DFT results

## Hg2Cd2SeTe3 (Fmm2)
DFT (PBEsol) results
remark: without LO-TO splitting
maximum zone-center phonon frequency (no LO-TO splitting): 175 cm⁻¹

## HfW5Ga2 (P-4m2)
DFT (r2SCAN) results
remark: without LO-TO splitting
maximum zone-center phonon frequency (no LO-TO splitting): 268 cm⁻¹

## MgBr2 (R-3m)
DFT (LDA) results
remark: without LO-TO splitting
maximum zone-center phonon frequency (no LO-TO splitting): 314 cm⁻¹

## Nb3Mo3Al2C4 (P3m1)
PET-MAD-S 1.6 (machine-learned potential) results
remark: without LO-TO splitting
maximum zone-center phonon frequency (no LO-TO splitting): 595 cm⁻¹